low-density amorphous InGaZnO$_{4}$ (5.24 g/cm³), O atom (neighbours Ga at 1.83 Å (which has 4 O), Zn at 1.88 Å (3 O), Zn at 1.90 Å (3 O); 3.32 Å from the defect) at an O vacancy holding one H (charge +1; as H on metal; the missing O was bonded to 1 In and 2 Zn; nearest metals Zn at 1.8 Å, In at 2.2 Å, Zn at 2.9 Å, Ga at 3.1 Å and Ga at 3.2 Å) by r2SCAN (remark: not checked against measurements; a learned potential made the glass; without the cell's charged background, about 0.2 eV higher per unit of positive charge; with the core hole its sign may differ) => initial-state O 1s binding-energy shift (relative to its element's mean in the defect-free film) 0.70 eV, initial-state O 1s binding-energy shift (relative to the same atom without the defect) 0.65 eV